First-principles data

Crystal, Symmetry, Case, Functional, Remark, Result
Ti2Cu3Al(0 1 0) surface, "Cmmm, orthorhombic", 12.7 Å film, GGA-PBEsol, -, surface formation energy 2.05 J m-2
Ag3PTe4, "Pmn2_1, orthorhombic", -, r2SCAN+SOC, doubtful: it includes the strain energy of another functional's geometry, formation energy per atom 0.00 eV atom⁻¹
La2SbO2(1 0 1) surface, "I4/mmm, tetragonal", 7.7 Å film, HSE, "doubtful: the cells may differ in a second way, such as a distortion that only some of them made, so their differences needn't come from the stated change", electronic density of states near the Fermi level (within about 0.2 eV) 0.203 states/eV per atom
TiNb3C2P2(11-20) surface, "P3m1, trigonal", 6.5 Å film, MACE-MPA-0 (machine-learned potential), -, surface formation energy 2.15 J m-2
WRuNi2, "P4/mmm, tetragonal", -, BEEF-vdW, -, electronic density of states near the Fermi level (within about 0.4 eV) 0.754 states/eV per atom
rock-salt potassium bromide(0 0 1) surface, -, 16.4 Å film, WC, -, surface formation energy 0.10 J m-2
NiAsO4(1 0 0) surface, "I4_1md, tetragonal", 9.3 Å film, r2SCAN+rVV10, -, surface formation energy 0.99 J m-2
La2Y2O, "P4/mmm, tetragonal", "neutral vacancy on the oxygen sublattice, 30-atom cell, from the pure elements", r2SCAN+rVV10, -, formation energy E_f 6.82 eV
La3YO6, P-6m2, "neutral O vacancy, 30-atom cell", RS-DDH, "doubtful: a hybrid seldom loses a moment, so this one has probably kept a false state from its start", calculated widest band gap in the vicinity of the Fermi level 2.178 eV; total spin moment per cell 0.000 Bohr magnetons; highest spin magnetic moment among all atomic sites 0.055 Bohr magnetons
CaCuZnAl, R3m, "(11-20) surface, 8.5 Å film", MS-PBEl, -, calculated electronic band gap 0.00 eV
CsRbCaCl4(1 0 0) surface, "I4mm, tetragonal", 10.6 Å film, PET-MAD-S 1.6 (machine-learned potential), -, surface formation energy 0.19 J m-2
AlB2-type manganese diboride, "P6/mmm, hexagonal", "substitutional cadmium on the manganese site, 1 in 8", r²SCAN, -, electronic density of states near the Fermi level (within about 0.4 eV) 0.220 states/eV per atom; spin polarization near EF -6.59 %; total spin moment per cell 4.368 Bohr magnetons; highest spin magnetic moment among all atomic sites 3.439 Bohr magnetons
In2Ga2Se3Te, Cm, "neutral Te-on-Se antisite (site 2 of 3), 48-atom cell, from the pure elements", rVV10, -, formation energy E_f 0.56 eV
Zr5SnGe2, Fmmm, -, OFR2, -, electronic density of states near the Fermi level (within about 0.4 eV) 0.969 states/eV per atom
CsAuClF2(1 0 0) surface, "C2/m, monoclinic", 9.4 Å film, HSE, -, calculated electronic band gap 2.75 eV
Y2CI2, "R-3m, rhombohedral", "substitutional nitrogen on the carbon site, 1 in 7", PET-MAD-S 1.6+D3(BJ) (machine-learned potential), -, ΔE_sub -2.68 eV